DFT results

crystal, symmetry, case, functional, remark, result
C₄H₈Br₂CdN₈, "P2₁/c, monoclinic", -, r2SCAN and r2SCAN+rVV10, -, ε_inf 3.06; ε_ion 2.68; optical index n 1.75; birefringence 0.308; below-gap reflectance 0.074; electronic polarisability 26.7 Å³ per formula unit
AlGaMgS₄, "I4̄, tetragonal", -, DFT (r2SCAN), -, effective e33 along the optimum direction 0.25 C/m²; maximum longitudinal piezoelectric strain coefficient 3.9 pC/N; highest piezoelectric d constant for shear deformation 10.2 pC/N; magnitude of the hydrostatic piezoelectric strain constant 0.0 pC/N; maximum longitudinal piezoelectric voltage coefficient 59.0 mV m/N; largest squared thickness coupling factor 1.1 %
InScS₃, "P2₁/m, monoclinic", electrons, r2SCAN + SOC, -, peak relaxation-time-normalized power factor at room temperature 14 ×10¹⁰ W/(m K² s); peak relaxation-time-normalized power factor at 600 K 34 ×10¹⁰ W/(m K² s); peak relaxation-time-normalized power factor at 900 K 48 ×10¹⁰ W/(m K² s)
In₂Li₂GeS₆, "Cc, monoclinic", -, DFT (r2SCAN), without LO-TO splitting, highest-frequency Γ mode without LO–TO splitting 440 1/cm
SnF4, I4/mmm, electrons, r2SCAN + SOC, -, "S (600 K, doping 1e+18 cm⁻³) -512 μV K⁻¹; S (600 K, doping 1e+19 cm⁻³) -316 μV K⁻¹; S (600 K, doping 1e+20 cm⁻³) -138 μV K⁻¹"
V₄Cs₂O₉, "P4₂/m, tetragonal", 300 K, r2SCAN+U, -, cubic-to-harmonic force ratio in percent at classical thermal displacements 16; 4ph percentage of the scattering rate of heat-carrying modes 19; coherences' conductivity κC as a percentage of total lattice thermal conductivity 18
chalcopyrite copper aluminum sulfide, "I4̄2d, tetragonal", "Al 2p core level, reference: aluminium, in space group 225", DFT (r2SCAN), -, VBM-referenced binding energy (BE) 73.99 eV; core-level binding energy shift 1.29 eV; initial-state contribution to the binding energy shift 0.25 eV; final-state part of the XPS binding energy shift 1.04 eV
GaF₂, "C2/c, monoclinic", holes, r2SCAN + SOC, -, "S (900 K, doping 1e+18 cm⁻³) 732 μV K⁻¹; S (900 K, doping 1e+19 cm⁻³) 534 μV K⁻¹; S (900 K, doping 1e+20 cm⁻³) 336 μV K⁻¹; S (900 K, doping 1e+21 cm⁻³) 145 μV K⁻¹"
thulium orthoniobate, "C2/c, monoclinic", holes, hybrid DFT (HSE06), -, "S (300 K, doping 1e+18 cm⁻³) 622 μV K⁻¹; S (300 K, doping 1e+19 cm⁻³) 424 μV K⁻¹; S (300 K, doping 1e+20 cm⁻³) 234 μV K⁻¹; S (300 K, doping 1e+21 cm⁻³) 97 μV K⁻¹"
VSr₂N₃, "C2/c, monoclinic", 600 K, DFT (r2SCAN), -, "lattice thermal conductivity along the a axis 1.5 W/(m K); b-axis lattice thermal conductivity 0.95 W/(m K); κL,c 1.1 W/(m K)"
CuAgCa₂F₈, "P1̄, triclinic", -, DFT (r2SCAN), -, silver phonon band centre 149 1/cm; calcium phonon band centre 219 1/cm; copper phonon band centre 208 1/cm; fluorine phonon band centre 279 1/cm
POF, "P2₁, monoclinic", -, r2SCAN+rVV10 and r2SCAN, signs depend on the cell's orientation, piezoelectric modulus e14 0.09 C/m²; piezoelectric modulus e16 -0.01 C/m²; piezoelectric modulus e21 0.03 C/m²; piezoelectric modulus e22 0.06 C/m²; piezoelectric modulus e23 -0.08 C/m²; piezoelectric modulus e25 0.07 C/m²
ordered Mg₀.₂₅Hg₀.₇₅S, "P4̄3m, cubic", -, r2SCAN+rVV10 and r2SCAN, -, position of the strongest Raman peak 143 1/cm; percentage of the total Raman spectral area in the strongest line 93; Raman efficiency of the strongest peak 2600 ×10⁻⁹ per cm per sr; summed Raman efficiency ΣS_i (all peaks) 2800 ×10⁻⁹ per cm per sr; mean optical dielectric constant 7.18
neodymium oxyselenide, "P3̄m1, trigonal", -, DFT (r2SCAN), -, cv at 298 K 0.274 kJ/(kg K)
SrZr(AsO4)2, C2/m, -, DFT (r2SCAN), has imaginary modes, "ε_inf 3.12; optical index n 1.77; birefringence 0.026; below-gap reflectance 0.077; electronic polarisability 17.8 Å³ per formula unit; ωLO,max 951 1/cm"
alpha-Cu₂BaS₂, -, -, DFT (r2SCAN), -, "u_rms(Ba) along a at 298 K 0.103 Å; root-mean-square displacement of barium atoms along b at 298 K 0.087 Å; u_rms,∥c(Ba, 298 K) 0.088 Å; u_rms(Cu) along a at 298 K 0.128 Å; root-mean-square displacement of copper atoms along b at 298 K 0.128 Å; u_rms,∥c(Cu, 298 K) 0.123 Å"